DFT results

amorphous InGaZnO4 with a low mass density of 5.53 g cm⁻³, O atom (bonded to 1 In, 1 Ga and 1 Zn; 2.54 Å from the defect) at an O vacancy (charge +2; the missing O was bonded to 2 In and 1 Ga; nearest metals In at 2.2 Å, Ga at 2.3 Å, In at 2.4 Å, In at 3.3 Å and Ga at 3.6 Å) by LAK on r²SCAN geometries (remark: such values missed their lab check; a learned potential made the glass) -> ¹⁷O quadrupolar coupling constant C_Q 3.62 MHz